Computed values

At the vdW-DF2 level, CoNiAs2 (space group P-3m1) (-2.4% uniaxial strain along [11-20]) (remark: without LO-TO splitting) shows a top optical phonon of 202 cm-1.

At the DFT (LDA) level, Ga3InO6 (space group Cm) (-1% biaxial strain in the (010) plane) (remark: doubtful) shows a hole mass (harmonic mean over directions) of 1.476 m_e.

At the MACE-MPA-0+D3(BJ) (machine-learned potential) level, Cl2INa3 (space group P-6m2) shows a shear modulus (Hill average) of 7.31 GPa, a Young's modulus (Hill average) of 19.64 GPa, an elastic constant C11 of 37.35 GPa, an elastic constant C12 of 14.87 GPa, an elastic constant C13 of 8.22 GPa and an elastic constant C33 of 51.17 GPa.

At the DFT (PBE) level, Cd4Mg3SeTe6 (space group R3m) shows a theoretical smallest direct gap of 0.701 eV.

At the SCAN level, GeNi3PdSi3 (space group Pm) shows a density of states within about 0.2 eV of the Fermi level of 0.287 states/eV per atom.

At the optB88-vdW level, Fe7Ru (space group P-6m2) (at 8 GPa) (remark: doubtful) shows a volume of 10.4 Å³/atom.

At the DFT (LDA) level, AgCuTi2 (space group P4mm) (+1.5% biaxial strain in the (001) plane) shows a density of states at the Fermi level of 0.629 states/eV per atom and a mean Fermi velocity of 3.626 10⁵ m/s.

At the DFT (PBEsol) level, In2Ga2As3Sb (space group R3m) (+1.5% uniaxial strain along [0001]) shows a volume of 27.1 Å³/atom.

At the DFT (PBEsol) level, a freestanding sheet of NbS4Sn shows a work function of 5.67 eV.

At the DFT (PBE) level, CdGa4MgO8 (space group F-43m) shows a lattice constant a of 8.616 Å, a density of 5.646 g/cm³, a mean distance to the nearest neighbour of 2.032 Å, a shortest distance from Mg to its first shell of neighbours of 2.038 Å and a longest distance from Mg to its first shell of neighbours of 2.038 Å.

At the PET-MAD-S 1.6 (machine-learned potential) level, Zn2Al3InSe8 (space group C2) shows a shear modulus (Hill average) of 25.56 GPa and a Young's modulus (Hill average) of 63.73 GPa.

At the PET-OMat-S+D3(BJ) (machine-learned potential) level, Al5B2P7 (space group Imm2) shows a bulk modulus of 102 GPa.

According to DFT (r2SCAN), HfNiSi (space group F-43m) has a theoretical band gap of 0.83 eV.

At the DFT (PBEsol) level, BrCs2I5Ti (space group I4mm) shows a theoretical band gap of 0.71 eV.

At the DFT (PBEsol) level, C2Si (space group P-3m1) (+1% biaxial strain in the (0001) plane) shows a theoretical band gap of 0.19 eV.

At the HSE06@PBE level, HfPtS4 (space group P2/m) (-4.5% uniaxial strain along [001]) shows a theoretical smallest direct gap of 1.595 eV.